First-principles data

According to r²SCAN+rVV10, layered hexagonal (held flat) Al0.67Sc0.33N with B on 4.17% of the cation sites (stress-free, one quasi-random Al30Sc16B2N48 cell) has an effective coordination number of Al of 4.3, a mean bond length of Al of 1.959 Å, an effective coordination number of Sc of 4.7, a mean bond length of Sc of 2.106 Å, an effective coordination number of B of 2.5 and a mean bond length of B of 1.486 Å.

At the PBEsol ΔSCF on r²SCAN+rVV10 geometries level, a surface Ru atom (bonded to 9 Ru, and to O of the adsorbate; 0.1 Å above the adsorbate-free surface's top heavy atom; one of 2 alike) beside intact adsorbed MoO2Cl2 on pristine Ru(0001) (adsorbate coverage of 0.99 per nm²) (remark: its lab check passed, but had no case like this; partly dissociated, with a bond stretched by over 18%; at best metastable, as a reacted form is lower) shows a core-level Ru 3d5/2 binding energy (from the Fermi level, calibrated to one measured line) of 279.93 eV and a core-level Ru 3d5/2 binding-energy shift (relative to the substrate's own line) of -0.06 eV.